## W(211) with a single W adatom
PBEsol results
distance to the nearest W atom (at the easiest hop's saddle): 2.39 Å
height above the clean surface's outermost atom (at the easiest hop's saddle): 1.08 Å
Bader charge (at the easiest hop's saddle): -0.18 e
magnitude of its Hirshfeld spin moment (at the easiest hop's saddle): 0.00 μB